DFT results

[r2SCAN+rVV10] a free-standing (010) film of 6 cation layers cut from monoclinic (P21/c) ZrO2, with 2 HF taken up on each face per 27 Å² cell (remark: not checked against measurements): surface relaxation of the metal-layer spacing d_1,2 compared with the bulk crystal (first layer outermost, mean of both surfaces) = 0.1 %, surface relaxation of the metal-layer spacing d_2,3 compared with the bulk crystal (first layer outermost, mean of both surfaces) = 0.1 %, surface relaxation of the metal-layer spacing d_3,4 compared with the bulk crystal (first layer outermost, mean of both surfaces) = 0.0 %
[r2SCAN+rVV10] free-standing (100) slab of polar orthorhombic (Pca21) Hf0.5Zr0.5O2 with 5 cation layers, polarization along the c axis, alternating Hf/Zr layers, bare surfaces (remark: this method missed its lab check): interlayer relaxation between cation layers 1 and 2 relative to the bulk (numbered from the positive polar surface) = 1.2 %, interlayer relaxation between cation layers 2 and 3 relative to the bulk (numbered from the positive polar surface) = 1.1 %, interlayer relaxation between cation layers 3 and 4 relative to the bulk (numbered from the positive polar surface) = 1.2 %, interlayer relaxation between cation layers 4 and 5 relative to the bulk (numbered from the positive polar surface) = 1.6 %
[r2SCAN+rVV10] suspended 5-cation-layer-thick membrane cut parallel to the (110) plane of polar orthorhombic HfO2 (Pmn2_1), hkl for a 3.4 × 5.1 × 3.8 Å cell, adsorbate-free, in-plane cell optimized, areas quoted as cleaved (remark: this method missed its lab check; the film left that phase as it relaxed, and what it became depends on the search): surface relaxation of the metal-layer spacing d_1,2 compared with the bulk crystal (first layer outermost, mean of both surfaces) = 5.7 %, surface relaxation of the metal-layer spacing d_2,3 compared with the bulk crystal (first layer outermost, mean of both surfaces) = 8.5 %